crystal & system & functional & remark & zinc 2p3/2 core-electron binding energy shift (ΔCEBE) from the same level in the substrate [eV] \\
\hline
clean (10$\bar{1}$0) surface of wurtzite ZnO & surface Zn atom (bonded to 3 O, and to Cl of the adsorbate; 0.1 Å above the adsorbate-free surface's top heavy atom) beside reacted SiMe3Cl (split into C3H9Si (on O) and Cl (on Zn)), areal coverage of 0.75 per square nanometer & HSE06 ΔSCF on r2SCAN+rVV10 geometries & its lab check passed, but had no case like this; other products may be lower & 1.06 \\